First-principles data

Interstitial Ag in MgHgSi2P4 (I-4) was studied in the study of a defect (r2SCAN, against HSE06's band edges), where its defect's formation energy in mid-gap, under the growth that favours it equals 1.70 eV and its interstitial's formation energy in mid-gap, from its element equals 1.67 eV.

Interstitial O (O_i) in MgTa2N3 (No. 193) was studied in the study of a defect (r2SCAN, against HSE06's band edges), where its defect's formation energy in mid-gap, under the growth that favours it equals 4.57 eV and its interstitial's formation energy in mid-gap, from its element equals 0.59 eV.

Ga incorporated on the Si sublattice (Ga_Si) in β-SiC was studied in the study of a defect (r2SCAN, against HSE06's band edges, with one trapped carrier's self-interaction removed), where its defect's formation energy in mid-gap, under the growth that favours it equals 1.76 eV.

Within the study of a defect (r2SCAN+rVV10, against HSE06's band edges), Ti on Sn's site in 4H-SnS2 (P63mc) is found to have a defect's formation energy in mid-gap, under the growth that favours it of 0.68 eV.

Interstitial Mg (Mg_i) in LuTa3O9 (No. 11) was studied in the study of a defect (r2SCAN, against HSE06's band edges, with one trapped carrier's self-interaction removed), where its defect's formation energy in mid-gap, under the growth that favours it equals -2.78 eV and its interstitial's formation energy in mid-gap, from its element equals -5.07 eV.

Interstitial H in AgCuInGaTe4 (I-4) was studied in the study of a defect (r2SCAN+rVV10, against HSE06's band edges), where its defect's formation energy in mid-gap, under the growth that favours it equals 1.91 eV.

Pd incorporated on the Si sublattice (Pd_Si) in Be2SnSiAs4 (No. 82) was studied in the study of a defect (r2SCAN, against HSE06's band edges), where its defect's formation energy in mid-gap, under the growth that favours it equals 1.92 eV and its defect's formation energy in mid-gap on its cheapest site, under the growth that favours it equals 1.92 eV.

Within the study of a defect (r2SCAN+rVV10, against HSE06's band edges), interstitial H in C4N5S3 (P21/c) is found to have a defect's formation energy in mid-gap, under the growth that favours it of 0.23 eV.

Within the study of a defect (r2SCAN+rVV10, against HSE06's band edges), interstitial Al in Hg4BeSe5 (I-4) is found to have a defect's formation energy in mid-gap, under the growth that favours it of 0.40 eV and an interstitial's formation energy in mid-gap, from its element of -1.43 eV.

Interstitial Ag (Ag_i) in ZrMoO5 (No. 15) was studied in the study of a defect (r2SCAN, against HSE06's band edges), where its defect's formation energy in mid-gap, under the growth that favours it equals -0.11 eV and its interstitial's formation energy in mid-gap, from its element equals -0.11 eV.

Pt incorporated on the Cu sublattice (Pt_Cu) in Cu3In2GaSe6 (No. 5) was studied in the study of a defect (r2SCAN, against HSE06's band edges), where its defect's formation energy in mid-gap, under the growth that favours it equals 1.71 eV.

Li incorporated on the Cd sublattice (Li_Cd) in Cd2SnSiAs4 (No. 82) was studied in the study of a defect (r2SCAN+rVV10, against HSE06's band edges), where its defect's formation energy in mid-gap, under the growth that favours it equals 0.35 eV and its defect's formation energy in mid-gap on its cheapest site, under the growth that favours it equals 0.35 eV.